GdCuAl3 (space group I4mm); PBEsol; density of states within about 0.2 eV of the Fermi level: 0.277 states/eV per atom; spin polarisation near the Fermi level: -15.59 %; largest spin moment on one atom: 6.821 μB
B3 AlP; PBEsol; bulk modulus: 87 GPa [experimental value: bulk modulus 95 GPa]
Si2COS (space group Cc), (010) surface, 6.2 Å film; PBE (remark: doubtful: it includes the strain energy of another functional's geometry); surface energy: -0.19 J/m2
Au2In4AgSn3 (space group Amm2, no. 38); PET-OMAD-S (machine-learned potential) (remark: doubtful: the cell and its end members may not have kept one structure); energy of mixing from AuIn2Sn2 and AuIn2Ag2 in the Fmm2 structure: 33.42 meV/atom
RhCoAl2 (space group P4/mmm, no. 123), (110) slab, 8.3 Å film; PBE; density of states within about 0.2 eV of the Fermi level: 0.536 states/eV per atom; largest spin moment on one atom: 0.418 μB
1T-HfSe2, 2D form, 2 layers; PBE+D3(BJ); electron affinity: 5.03 eV
ordered Mg0.75Cd0.25 (space group Pm-3m, no. 221), (111) slab, 12.7 Å film; PBEsol; work function: 3.91 eV
PtGe2 (space group Pnnm, no. 58), (001) slab, 4.4 Å film; LDA (remark: doubtful: it includes the strain energy of another functional's geometry); surface energy: 1.36 J/m2
ordered In0.75Al0.25N (space group Pm, no. 6), neutral Ar interstitial defect, 32-atom cell; r2SCAN; largest shift of a host atom: 1.563 Å
LaLuO3 (space group P21/m, no. 11), (010) slab, 5.6 Å film; r2SCAN; mean distance to the nearest neighbour: 2.185 Å; distance between the film's outermost nuclei: 4.160 Å; shortest distance between two atoms: 2.106 Å
Y2Ni2Ge, slab model of the (100) surface, about 8 Å thick (on the ordered crystal's own axes), with Cu for the outermost Ni; LDA; density of states within about 0.2 eV of the Fermi level: 0.834 states/eV per atom
Au, slab model of the (111) surface, about 12 Å thick, with Fe for the outermost Au; PBEsol; calculated band gap: 0.00 eV
CaBi2, slab model of the (001) surface, about 9 Å thick; PBEsol; work function: 3.61 eV
WMoO6 (space group Pmn21), sheet, 2 layers; HSE06@PBE; electron affinity: 7.15 eV
InBi, slab model of the (100) surface, about 10 Å thick, with Sb for the outermost Bi; PBEsol+D3(BJ); work function: 4.12 eV
Mg2SSe (space group P3m1), (11-20) surface, 8.3 Å film; r2SCAN+D3(BJ) (remark: doubtful: it includes the strain energy of another functional's geometry); surface energy: 0.65 J/m2
GeSb2STe3 (space group R3m, no. 160), Ge-site Au, 1 in 4; LDA (remark: doubtful: it includes the strain energy of another functional's geometry); substitution energy: 0.62 eV
MnInAl (space group Fmmm, no. 69), Al-site Ge, 25% Ge; PW91; density of states within about 0.4 eV of the Fermi level: 0.628 states/eV per atom; spin polarisation near the Fermi level: -5.34 %; net spin moment of the cell: 6.715 μB; largest spin moment on one atom: 1.860 μB
ordered SnSe0.25S0.75 (space group Pm-3m, no. 221); PBE; density: 5.281 g/cm³; mean distance to the nearest neighbour: 2.945 Å; lattice constant a: 5.891 Å; mean distance from Sn to its 6 nearest neighbours: 2.945 Å
HfSnO4 (space group Cmmm, no. 65), neutral Sn on the Hf site, 24-atom cell, from the pure elements; MACE-MPA-0 (machine-learned potential); formation energy: 5.70 eV
Pt12GaGeSn2 (space group I4/mmm); PBE; density of states within about 0.4 eV of the Fermi level: 0.387 states/eV per atom; energy of mixing from Pt6GaSn and Pt6GeSn in the P4/mmm structure: -6.043 meV/atom
MgSnP2 (space group P3m1, no. 156), P-site C (next to 1 Mg and 3 Sn), 1 in 18; PBE (remark: doubtful: the moment doesn't fit the electron count, so bands are partly filled on this k-mesh); net spin moment of the cell: 0.528 μB; largest spin moment on one atom: 0.037 μB
Ga5AlP3Sb3 (space group P3m1, no. 156), neutral vacant Ga site (site 4 of 5), 36-atom cell; HSE06; net spin moment of the cell: 1 μB; largest spin moment on one atom: 0.265 μB
TaSTe (space group F-43m, no. 216), (001) slab, 10.6 Å film; PBE; mean distance to the nearest neighbour: 2.549 Å; distance between the film's outermost nuclei: 9.332 Å; shortest distance between two atoms: 2.359 Å
WMoGeSi3 (space group Amm2), (010) surface, 9.1 Å film; LDA (remark: doubtful: it includes the strain energy of another functional's geometry); surface energy: 2.39 J/m2
Mg2GeZnO4 (space group P2/m, no. 10); PBE; hole mass (harmonic mean over directions): 1.287 m_e
TiRu2GeO8 (space group Immm, no. 71); SevenNet-0 (machine-learned potential); shear modulus (Hill average): 68.40 GPa; Young's modulus (Hill average): 185.8 GPa; highest zone-centre vibration of the computed cell: 744.1 cm⁻¹; energy of mixing from TiRu3O8 and TiGe3O8 in the Immm structure: 46.49 meV/atom; Poisson's ratio (Hill average): 0.358; longitudinal speed of sound in a polycrystal: 7.267 km/s
WSeTe (space group P-3m1, no. 164), 2D form, 3 layers; PBE+D3(BJ); cleavage energy: 0.64 J/m2
NbWSe2Te2 (space group P-6m2, no. 187), W-site Sb, 1 in 4; rev-vdW-DF2; lattice constant a: 3.547 Å; lattice constant c: 13.75 Å; mean distance from the doped site to its 6 nearest neighbours: 3.005 Å; change in volume per atom: 4.623 %
HgZnSSe (space group R3m, no. 160), (11-20) slab, 4.1 Å film; PBEsol; electron affinity: 3.98 eV
Ga4Al3As7 (space group Cm, no. 8), neutral vacant Al site (site 1 of 3), 28-atom cell, from the pure elements; PET-OMat-S (machine-learned potential); formation energy: 3.54 eV
MnCu5 (space group P2/m, no. 10), (001) slab, 6.3 Å film; LDA (VWN) (remark: doubtful: it includes the strain energy of another functional's geometry); surface energy: 1.75 J/m2